When RbYSnBr6 [#149] is calculated with MACE-MPA-0 (machine-learned potential) (remark: without LO-TO splitting), the maximum zone-center phonon frequency (no LO-TO splitting) is 188 cm^-1.
When MgCd2SeSTe [#8] (biaxially strained by +3% in the (001) plane) is calculated with PET-OMat-S+D3(BJ) (machine-learned potential) (remark: without LO-TO splitting), the maximum zone-center phonon frequency (no LO-TO splitting) is 324 cm^-1.
When ZrGe [#63] (biaxially strained by -3% in the (001) plane) is calculated with HSE12 (remark: without LO-TO splitting), the maximum zone-center phonon frequency (no LO-TO splitting) is 276 cm^-1.
When HfNbC2 [#160] (in the TiNbC2 lattice) is calculated with DFT (PBEsol) (remark: without LO-TO splitting), the maximum zone-center phonon frequency (no LO-TO splitting) is 780 cm^-1.